Simulation summary

Q: What does r²SCAN give for an extra Cu atom in amorphous TeO2 (charge +1, mean over cells) (remark: a learned potential made the glass)?
A: The Q_Bader(Cu) at the initial minimum of the migration path is 0.75 e, the net spin moment at the initial site of the migration path is 0 Bohr magnetons, the minimum Cu–neighbour separation at the beginning of the migration path is 1.88 Å and the deformation energy of the glass, initial site of the hop is 0.88 eV.

Q: What does r²SCAN give for a Cu-on-Ti substitution (CuTi) in Ti₂AlN in P6₃/mmc?
A: The net Bader charge of copper is -0.70 e, the magnetic moment on the Cu atom is 0.0 Bohr magnetons, the Ω_rel is 0.0 Å³, the shortest copper-nitrogen distance is 2.42 Å, the shortest copper-aluminum distance is 2.51 Å and the shortest copper-titanium distance is 2.98 Å.

Task: estimate the r²SCAN+rVV10 result for Cu single atom on defective free-standing 1H-WS₂ monolayer with a seven-atom vacancy (1 W + its 6 S neighbours) (adsorbed state, relaxed).
Answer: Q_B(Cu) -0.11 e, site-projected moment of Cu (Hirshfeld scheme) 0.05 Bohr magnetons, total magnetisation 1 Bohr magnetons and distance of closest approach between Cu and W atoms 2.96 Å

Task: estimate the r²SCAN on r²SCAN+rVV10 geometries result for a surface Cu atom (bonded to 9 Cu, and to P of the adsorbate; 0.1 Å above the adsorbate-free surface's top heavy atom) beside intact adsorbed PH3 on bare Cu(111) slab (adsorbed at an areal density of 1.14/nm²).
Answer: Q_Bader of Cu (ground state) 0.01 e and Cu Bader charge (core-hole state, incl. hole charge) 0.52 e

Task: estimate the r²SCAN+rVV10 result for one Cu atom on suspended single-layer 1H-WSe₂ with two adjacent Se2 double vacancies, each an empty column (adsorbed state, relaxed).
Answer: Q_B(Cu) 0.04 e, site-projected moment of Cu (Hirshfeld scheme) 0.08 Bohr magnetons, total magnetisation 1 Bohr magnetons, distance of closest approach between Cu and W atoms 2.56 Å and distance of closest approach between Cu and Se atoms 2.68 Å

Q: What does r²SCAN give for a Cu-on-Al substitution (CuAl) in Ti₂AlC in P6₃/mmc?
A: The net Bader charge of copper is -1.12 e, the magnetic moment on the Cu atom is 0.0 Bohr magnetons, the Ω_rel is -1.7 Å³, the shortest copper-titanium distance is 2.87 Å and the shortest copper-aluminum distance is 2.98 Å.

Q: What does r²SCAN give for a single interstitial Cu atom in a-TiB₂ (inserted into the largest voids, then relaxed, average over sites) (remark: a learned potential made the glass)?
A: The electrons lost by Cu at the lowest-barrier hop's transition state (Bader analysis) is -0.10 e, the Bader atomic volume of Cu at the saddle point of the lowest-barrier jump is 12.5 Å³, the magnetic moment on Cu at the transition state for the lowest-energy-barrier hop is 0.0 Bohr magnetons and the distance from Cu to its nearest atom at the easiest hop's saddle is 2.02 Å.

Q: What does r²SCAN+rVV10 give for single Cu atom on freestanding graphene with a V3 defect (adsorbed state, relaxed)?
A: The Q_B(Cu) is 0.74 e, the site-projected moment of Cu (Hirshfeld scheme) is 0.04 Bohr magnetons, the total magnetisation is 1 Bohr magnetons and the distance of closest approach between Cu and C atoms is 1.82 Å.

Q: What does r²SCAN give for a single interstitial Cu atom in a-As₂Se₃ (in charge state +1, mean value across supercells) (remark: a learned potential made the glass; the guest binds to a flaw of the glass in some cells)?
A: The Q_Bader(Cu) at the initial minimum of the migration path is 0.42 e, the net spin moment at the initial site of the migration path is 0 Bohr magnetons, the minimum Cu–neighbour separation at the beginning of the migration path is 2.38 Å and the deformation energy of the glass, initial site of the hop is 0.51 eV.

Task: estimate the r²SCAN result for an extra Cu atom in amorphous La2Hf2O7 (charge 0, mean over cells) (remark: a learned potential made the glass; charge or spin leaves the guest in some cells).
Answer: Q_Bader(Cu) at the initial minimum of the migration path 0.38 e, net spin moment at the initial site of the migration path 1 Bohr magnetons, minimum Cu–neighbour separation at the beginning of the migration path 1.96 Å and deformation energy of the glass, initial site of the hop 1.19 eV

Q: What does r²SCAN give for Cu diffusing by the vacancy mechanism in niobium diboride in P6/mmm (on the Nb sublattice, in a pair with one Nb vacancy)?
A: The Bader charge on Cu in the most stable configuration is 0.32 e, the Cu magnetic moment in the lowest-energy configuration is 0.0 Bohr magnetons, the defect relaxation volume in the ground state is -4.2 Å³ and the minimum Cu-B distance in the ground state is 2.02 Å.

Q: What does r²SCAN give for a single interstitial Cu atom in a-CaMgSi₂O₆ (defect charge +2, energetically preferred site of each cell, arithmetic mean over cells) (remark: a learned potential made the glass)?
A: The Q_B(Cu) is 1.19 e and the total magnetisation is 1 Bohr magnetons.

Q: What does r²SCAN give for a single interstitial Cu atom in a-Ta₄N (inserted into the largest voids, then relaxed, average over sites) (remark: a learned potential made the glass)?
A: The electrons lost by Cu at the lowest-barrier hop's transition state (Bader analysis) is -0.94 e, the Bader atomic volume of Cu at the saddle point of the lowest-barrier jump is 15.8 Å³, the magnetic moment on Cu at the transition state for the lowest-energy-barrier hop is 0.0 Bohr magnetons and the distance from Cu to its nearest atom at the easiest hop's saddle is 2.42 Å.

Q: What does r²SCAN+rVV10 give for single Cu atom on a freestanding hexagonal-phase SiO₂ bilayer, pristine (adsorbed state, relaxed)?
A: The Q_B(Cu) is 0.07 e, the site-projected moment of Cu (Hirshfeld scheme) is 0.80 Bohr magnetons, the total magnetisation is 1 Bohr magnetons, the distance of closest approach between Cu and O atoms is 3.09 Å and the distance of closest approach between Cu and Si atoms is 3.74 Å.

Task: estimate the r²SCAN result for an extra Cu atom in amorphous Y2Si2O7 (charge 0, mean over cells) (remark: a learned potential made the glass; charge or spin leaves the guest in some cells; a saddle is unconfirmed).
Answer: Bader atomic charge of Cu at the TS of the hop 0.38 e, total magnetisation at the diffusion saddle point 1 Bohr magnetons, nearest-neighbour distance of Cu at the migration saddle point 2.08 Å and transition-state strain energy of the glass matrix for migration 1.22 eV

Q: What does r²SCAN give for a single interstitial Cu atom in a-La₂O₃ (in charge state +1, mean value across supercells) (remark: a learned potential made the glass)?
A: The Q_Bader(Cu) at the initial minimum of the migration path is 0.50 e, the net spin moment at the initial site of the migration path is 0 Bohr magnetons, the minimum Cu–neighbour separation at the beginning of the migration path is 1.79 Å and the deformation energy of the glass, initial site of the hop is -0.32 eV.

Task: estimate the r²SCAN result for a single interstitial Cu atom in a-Ti₃₈B₂₅N₃₇ (inserted into the largest voids, then relaxed, average over sites) (remark: a learned potential made the glass).
Answer: electrons lost by Cu at the lowest-barrier hop's transition state (Bader analysis) 0.09 e, Bader atomic volume of Cu at the saddle point of the lowest-barrier jump 13.0 Å³, magnetic moment on Cu at the transition state for the lowest-energy-barrier hop 0.0 Bohr magnetons and distance from Cu to its nearest atom at the easiest hop's saddle 1.90 Å

Q: What does r²SCAN on r²SCAN+rVV10 geometries give for a Cu atom (in C5H7CuO2; bonded to O, and to 3 Ru of the surface) of the adsorbed product of the step Cu(acac)2 → Cu(acac)* + acac* on bare Ru(0001) (coverage 0.99 per nm²) (remark: the product may have lower forms)?
A: The Q_Bader of Cu (ground state) is 0.34 e, the Cu Bader charge (core-hole state, incl. hole charge) is 0.71 e and the core-hole-induced increase in the adsorbate's Bader electron count (overestimates CT) is 0.71.

Q: What does r²SCAN give for a single interstitial Cu atom in a-Ru₇₀Ta₃₀ (inserted into the largest voids, then relaxed, average over sites) (remark: a learned potential made the glass)?
A: The electrons lost by Cu at its resting site (Bader analysis) is -0.32 e, the V_Bader(Cu) at the energy minimum is 12.2 Å³, the on-site magnetic moment of copper in its relaxed configuration is 0.0 Bohr magnetons and the nearest-neighbor distance of Cu in the relaxed structure is 2.47 Å.

Task: estimate the r²SCAN result for interstitial Cu diffusion in zirconium monocarbide in Fm-3m.
Answer: Bader charge on Cu in the most stable configuration 0.11 e, Cu magnetic moment in the lowest-energy configuration 0.0 Bohr magnetons, defect relaxation volume in the ground state 15.6 Å³, minimum Cu-C distance in the ground state 2.06 Å and minimum Cu-Zr distance in the ground state 2.31 Å

Q: What does r²SCAN give for an extra Cu atom in amorphous La2Si2O7 (charge +1, mean over cells) (remark: a learned potential made the glass)?
A: The Q_Bader(Cu) at the initial minimum of the migration path is 0.62 e, the net spin moment at the initial site of the migration path is 0 Bohr magnetons, the minimum Cu–neighbour separation at the beginning of the migration path is 1.82 Å and the deformation energy of the glass, initial site of the hop is 0.73 eV.

Q: What does r²SCAN give for interstitial Cu diffusion in Ti₂CN in I4₁/amd (alloy with ordered site occupancies)?
A: The Bader charge on Cu in the most stable configuration is 0.34 e, the Cu magnetic moment in the lowest-energy configuration is 0.0 Bohr magnetons, the defect relaxation volume in the ground state is 17.3 Å³, the minimum Cu-N distance in the ground state is 1.93 Å, the minimum Cu-C distance in the ground state is 1.94 Å and the minimum Cu-Ti distance in the ground state is 2.18 Å.

Q: What does r²SCAN give for a single interstitial Cu atom in a-TiSi₂O₆ (defect charge +1, energetically preferred site of each cell, arithmetic mean over cells) (remark: a learned potential made the glass)?
A: The Q_B(Cu) is 0.76 e and the total magnetisation is 0 Bohr magnetons.

Task: estimate the r²SCAN result for an extra Cu atom in OSG (SiCOH) with a methyl group on every Si (in charge state +1, mean value across supercells) (remark: the glass is a bond-switching model; a saddle is unconfirmed).
Answer: Bader atomic charge of Cu at the TS of the hop 0.71 e, total magnetisation at the diffusion saddle point 0 Bohr magnetons, nearest-neighbour distance of Cu at the migration saddle point 1.89 Å and transition-state strain energy of the glass matrix for migration 0.63 eV

Q: What does r²SCAN give for a single interstitial Cu atom in a-Ta₇₅Si₂₅ (inserted into the largest voids, then relaxed, average over sites) (remark: a learned potential made the glass)?
A: The electrons lost by Cu at the lowest-barrier hop's transition state (Bader analysis) is -0.85 e, the Bader atomic volume of Cu at the saddle point of the lowest-barrier jump is 14.3 Å³, the magnetic moment on Cu at the transition state for the lowest-energy-barrier hop is 0.0 Bohr magnetons and the distance from Cu to its nearest atom at the easiest hop's saddle is 2.31 Å.

Task: estimate the r²SCAN result for a single interstitial Cu atom in a-ZnSnO₃ (defect charge +1, energetically preferred site of each cell, arithmetic mean over cells) (remark: a learned potential made the glass).
Answer: Q_B(Cu) 0.73 e and total magnetisation 0 Bohr magnetons

Task: estimate the r²SCAN result for an extra Cu atom in borosilicate glass with four B to 15 Si (charge -1, mean over cells' lowest sites) (remark: the glass is a bond-switching model).
Answer: Q_B(Cu) -0.12 e and total magnetisation 0 Bohr magnetons

Q: What does r²SCAN give for copper on an iridium site at a coherent twin boundary (CTB) on (111) in iridium in Fm-3m?
A: The Bader charge of Cu at the site nearest the fault plane is 0.39 e, the shortest interatomic distance from Cu at the site adjacent to the fault plane (closest site) is 2.717 Å, the Bader charge on Cu in the bulk-like region far from the fault is 0.40 e, the nearest-neighbor distance of Cu far from the fault is 2.711 Å and the relaxation volume Ω_rel in the bulk-like region distant from the fault is -1.9 Å³.

Q: What does r²SCAN give for a single interstitial Cu atom in a-HfO₂ (defect charge 0, energetically preferred site of each cell, arithmetic mean over cells) (remark: a learned potential made the glass; charge or spin leaves the guest in some cells)?
A: The Q_B(Cu) is 0.50 e and the total magnetisation is 1 Bohr magnetons.

Q: What does r²SCAN give for a single interstitial Cu atom in a-MgAl₂O₄ (defect charge 0, energetically preferred site of each cell, arithmetic mean over cells) (remark: a learned potential made the glass)?
A: The Q_B(Cu) is 0.06 e and the total magnetisation is 1 Bohr magnetons.

Q: What does r²SCAN give for an interstitial Cu atom in amorphous hydrogenated silicon nitride, a-SiN:H, containing 20 at.% H (defect charge +1, energetically preferred site of each cell, arithmetic mean over cells) (remark: the glass is a bond-switching model; the guest binds to a flaw of the glass in some cells)?
A: The Q_B(Cu) is 0.59 e and the total magnetisation is 0 Bohr magnetons.

Task: estimate the r²SCAN+rVV10 result for one Cu atom on defect-free freestanding single-layer 1T-PtS₂ (adsorbed state, relaxed).
Answer: Q_B(Cu) 0.54 e and distance of closest approach between Cu and S atoms 2.27 Å